| Crystal | Method | Remark | log10(k1/s⁻¹), forward step, T = 200 °C | log10(k1/s⁻¹), forward step, T = 300 °C | log10(k1/s⁻¹), forward step, T = 400 °C | lg(k_rev/s⁻¹) at 300 °C, site-normalised, unit coverages |
|---|---|---|---|---|---|---|
| dissociation step *Hf(NH)I2 → *HfI2 + *NH on the (100) facet of HfN terminated by both Hf and N | harmonic transition-state theory on RPBE//rev-vdW-DF2 | the program warned about an electronic state | -9.9 | -5.9 | -3.0 | 6.2 |